{"compound": "wurtzite GaN", "space_group": "P63mc", "system": "In_Ga-Ca_Ga complex, charge +1, spin 1, about Cs symmetry, nucleus: Ga with 4 N at 1.93 to 1.96 Å, 1.96 Å from the atom with the most spin, mean of 2 alike", "method": "r²SCAN on HSE06 geometries", "remark": "the isotropic part lacks core polarization; in a test radical the isotropic part was over 25% off the all-electron value", "isotropic hf interaction constant a of ⁶⁹Ga [MHz]": -44.8, "anisotropic part (A∥ − a_iso)/2 of the ⁶⁹Ga hyperfine interaction [MHz]": 1.27}